With PBEsol, we obtain for the (100) surface of TiW2 (#69) (7.9 Å thin film) a vacuum work function of 4.04 eV. With WC, we obtain for the (11-20) surface of 2H-CuAlO2 (P63/mmc) (5.7 Å film) a valence band maximum below the vacuum level of 5.02 eV.